Calculated properties

crystal; symmetry; theory; result
Hg4S3Te; Amm2; DFT-LDA; formation energy -0.19 eV/atom
Bi1 Br6 Cd1 In1; P312; rev-vdW-DF2; electron effective mass 0.85 m0